TlAsSe2 (P21/c) / vdW-DF2 / computed band gap: 1.07 eV
rutile SnO2 (P42/mnm) / HSEsol / electronic permittivity: 3.88; vs measured: electronic permittivity 4 (rutile)